Calculated properties

With PBEsol, we obtain for In6As5Sb [P3m1, No. 156] a calculated HOMO-LUMO gap of 0.000 eV.
Calculations on InAlAsSb (11-20) [R3m, No. 160] (film thickness 8.8 Å) with PBE yield an ionization potential (IP) of 4.94 eV.
Calculations on the (111) surface of Co [Fd-3m] (5.6 Å film) with PBEsol yield a workfunction of 5.13 eV. Experiment gives Co (P63/mmc) a work function of 4.92 eV.
With WC, we obtain for TaAg3 [Pm-3m, No. 221] a calculated energy gap of 0.00 eV.
Calculations on the (010) surface of FeB-type TiSi [Pnma] (7.2 Å film) with PBEsol yield a density of electronic states g(E) within roughly 0.2 eV on either side of the Fermi level of 0.691 states/eV per atom.
With PBE, we obtain for RbMnBr3 [P63/mmc] a unit-cell edge length a of 7.634 Å, a length of lattice vector c of 6.554 Å, a D_calc of 3.817 g/cm^3, an average nearest-neighbor distance of 2.920 Å and a shortest interatomic contact of 2.696 Å. Measurements on it find a = 7.462, c = 6.543 Å (CsNiCl3 type, X-ray diffraction) and a density of 4 g/cm³ (CsNiCl3 type, X-ray diffraction).
With rev-vdW-DF2, we obtain for a nanosheet of MoReSe4 [Cm, No. 8] (1 monolayer) an E_form of -0.33 eV/atom.
With PBEsol, we obtain for PdTeSe (11-20) [P3m1, No. 156] (film thickness 3.9 Å) a specific surface energy of 0.57 J/m^2.
Calculations on VCoSi [F-43m, No. 216] with SCAN yield a calculated energy gap of 0.86 eV.
With PBEsol+D3, we obtain for the (10-10) surface of zincite (ZnO) (film thickness 8.5 Å) (remark: doubtful: it includes the strain energy of another functional's geometry) a specific surface energy of 1.38 J/m^2.
With PET-OMAD-S (machine-learned potential), we obtain for Sn substituting for Si in CoNi3Si8 [Pm-3m] (1 in 16) an energy of substitution of 1.43 eV.
With PBE, we obtain for α-Ge (111) (film thickness: 13.3 Å, termination: H) a slab thickness between the outermost non-H nuclei of 10.67 Å and a minimum pair distance r_min (H atoms omitted) of 2.479 Å.
With PBE, we obtain for hexagonal WN (11-20) [P-6m2, No. 187] (film thickness 8.6 Å) an average nearest-neighbor distance of 2.140 Å, a film thickness measured between the outermost atomic centers of 7.051 Å and a shortest interatomic contact of 2.099 Å.
Calculations on MgZnO2 [C2/m] with PBE yield a cell volume per atom of 9.9 A^3/atom.
With PBEsol, we obtain for the (100) surface of rutile MoO2 [P42/mnm] (4.6 Å film) a specific surface energy of 1.34 J/m^2.
With PBE, we obtain for WMoC [P2_12_12, No. 18] a density of electronic states g(E) within roughly 0.4 eV on either side of the Fermi level of 0.534 states/eV per atom.
Calculations on InScO3 (11-20) [R3c, No. 161] (film thickness 5.5 Å) with MACE-MPA-0 (machine-learned potential) yield a specific surface energy of 1.27 J/m^2.
Calculations on a slab model of the (100) surface of MnP (≈10 Å thick, P → Te substitution at the outermost P sites) with r²SCAN yield a net magnetization of 1.18 μB/atom.
Calculations on a nanosheet of Ge2SSe [Pmc2_1, No. 26] (3-layer stack) with optB86b-vdW (remark: doubtful) yield an electron affinity of 3.59 eV.
With r²SCAN, we obtain for As substituting for Se in rock-salt SrSe [Fm-3m] (1 in 16) an energy of substitution of 3.28 eV.
Calculations on NiRu (11-20) [R-3m, No. 166] (film thickness 7.9 Å) with WC yield a specific surface energy of 3.13 J/m^2.
Calculations on half-Heusler YNiBi (110) [F-43m, No. 216] (film thickness 9.0 Å) with MACE-MPA-0+D3(BJ) (machine-learned potential) yield a specific surface energy of 1.44 J/m^2.
With PBE, we obtain for a nanosheet of ZrTi2Se6 an average nearest-neighbor distance of 2.592 Å, a vertical height h between the lowest and highest atoms of 3.122 Å, a unit-cell edge length a of 6.284 Å, an average distance from Ti to its 6 nearest neighbors of 2.581 Å and an average distance from Zr to its 6 nearest neighbors of 2.678 Å.
With PBE, we obtain for In substituting for Pd in IrPdGe [P4/nmm, No. 129] (1/8 substitution) a density of electronic states g(E) within roughly 0.4 eV on either side of the Fermi level of 0.509 states/eV per atom.
Calculations on Co substituting for Ni in NiRu3Al4 [Im-3m] (1 in 4) with LDA (remark: doubtful: it includes the strain energy of another functional's geometry) yield an energy of substitution of 0.38 eV.
With LDA, we obtain for a neutral missing Cd atom (site 3 of 3) in Cd3HgSe2Te2 [P3m1, No. 156] (supercell size: 32 atoms, reference: pure elements) a defect formation enthalpy ΔHf of 2.29 eV.
Calculations on a nanosheet of InTe [R3m, No. 160] (1 monolayer) with PBE+D3(BJ) yield an ionization potential (IP) of 5.46 eV.
With PBE, we obtain for Na3LiBr3Cl [R3m] a static dielectric constant of 4.3.
With r²SCAN, we obtain for Si substituting for Al in zinc-blende AlAs [F-43m] (1 in 16) an energy of substitution of 2.35 eV.
With HSE06, we obtain for HfTiCo2Sb2 (11-20) [R3m, No. 160] (film thickness 6.3 Å) an ionization potential (IP) of 4.30 eV.
Calculations on Nb3B2 (100) [P4/mbm, No. 127] (film thickness 6.2 Å) with PBE yield a workfunction of 3.45 eV. As measured, Nb3B2 (P4/mbm) has a work function of 3.37 eV (298 K).
Calculations on In2Al2N3As [Pm, No. 6] with PBE (remark: doubtful: it includes the strain energy of another functional's geometry) yield an E_form of -0.37 eV/atom.